Compound; Space group; System; Functional; Remark; Result
tetragonal molybdenum trioxide; #129; -; DFT-PBEsol; -; highest zone-centre vibration of the computed cell 986.8 cm⁻¹
diamond-cubic Ge; Fd-3m; (111) surface, 19.7 Å film, hydrogen-capped; PBE+D3; -; electron affinity 4.09 eV
tetragonal magnesium germanium arsenide (110) surface; #122; 8.4 Å film; DFT (LDA); -; electron affinity 4.44 eV
TaGe2; P6222; (0001) surface, 9.0 Å film; PET-OMAD-S (machine-learned potential); doubtful; surface energy 1.73 J/m2